First-principles data

With PBE, we obtain for BiSr₃NaO₆ (R3̄c) (uniaxial [11̄00] strain of +1.2%) (remark: doubtful) a reciprocal of the direction-averaged inverse hole effective mass of 2.427 m₀.

With r2SCAN, we obtain for ordered In₀.₂₅Sc₀.₇₅N (Pmm2) (under biaxial strain of +3% in the (001) plane) (remark: doubtful) a reciprocal of the direction-averaged inverse hole effective mass of 0.409 m₀.

With PBEsol, we obtain for Sn₂HfPb₃O₉ (Cmmm) (same cell size and shape as Pb₃HfTi₂O₉) (remark: doubtful) a reciprocal of the direction-averaged inverse hole effective mass of 0.509 m₀.

With rSCAN, we obtain for ordered LiTa₀.₅Nb₀.₅O₃ (R3̄) a reciprocal of the direction-averaged inverse hole effective mass of 1.723 m₀.

With PBE, we obtain for diamond (carbon) a reciprocal of the direction-averaged inverse hole effective mass of 0.347 m₀. Experiment gives C (Fd-3m) a hole mass of 1.1 m_e (diamond, single crystal, 1e+16 carriers per cm³, 300 K, type IIb, p-type, optical).

Calculations on ordered Sn₀.₅Si₀.₅O₂ (P2₁) (under biaxial strain of +2% in the (001) plane) with PBE (remark: doubtful) yield a reciprocal of the direction-averaged inverse hole effective mass of 4.124 m₀.

Calculations on InLiPBr (R3m) with LDA (remark: doubtful) yield a reciprocal of the direction-averaged inverse hole effective mass of 0.352 m₀.

Calculations on GeSn₂N₄ (P2₁/m) ([100], [010] shear strain component = +5.4%) with LDA (remark: doubtful) yield a reciprocal of the direction-averaged inverse hole effective mass of 1.993 m₀.

With PBEsol, we obtain for ordered Sc₀.₄In₀.₄Al₀.₂N (C2/m) a reciprocal of the direction-averaged inverse hole effective mass of 0.713 m₀.

With PBEsol, we obtain for ordered ZnS₀.₅Se₀.₅ (Cm) (+1% biaxial strain parallel to (100), zero out-of-plane strain) a reciprocal of the direction-averaged inverse hole effective mass of 0.283 m₀, an E_strained − E_unstrained of 2.173 meV atom⁻¹ and a mean in-plane stress σ_∥ (positive = tensile) of 1.646 GPa.

With r2SCAN+D3(BJ)-ATM, we obtain for ScInSiGeO7 (P1) (-1.2% biaxial strain in the (001) plane) a reciprocal of the direction-averaged inverse hole effective mass of 2.026 m₀.

Calculations on TiSnPb₂O₆ (P4/mmm) with PBEsol (remark: doubtful: the differences between the cells may be largely numerical noise or rounding) yield a reciprocal of the direction-averaged inverse hole effective mass of 1.443 m₀.